HgSb<sub>4</sub>Te<sub>7</sub> in #164
functional: HSE06+D3
ρ<sub>calc</sub>: 7.38 g/cc
energy relative to competing phases: 16 meV/atom

CuMg<sub>2</sub>InS<sub>4</sub> in #31
functional: r²SCAN+rVV10
incompressibility: 67 GPa

LuInO<sub>3</sub> in #73, temperature: 300
functional: Boltzmann equation in r²SCAN
average κ<sub>L</sub> (r2SCAN, 300 K): 10.4 W/m-K
smallest principal value of the lattice thermal conductivity tensor at 300 K from the Boltzmann transport equation with r²SCAN: 9.73 W/m-K
anisotropy factor κ<sub>lat</sub>(max)/κ<sub>lat</sub>(min) at T = 300 K from the BTE with the r2SCAN meta-GGA: 1.13
average relative linewidth ⟨Γ/ω⟩ at 300 K from the r2SCAN phonon Boltzmann equation: 1.76 %
proportion of κ<sub>L</sub> due to wave-like phonon tunnelling at 300 K (Boltzmann equation, r2SCAN): 6.24 %

TmVO<sub>4</sub> in #141
functional: r²SCAN+U, from the elastic constants
polycrystalline longitudinal sound velocity: 6.14 km/s
polycrystalline transverse sound velocity: 3.10 km/s
Debye temperature θ<sub>D</sub> calculated from elastic constants: 431 K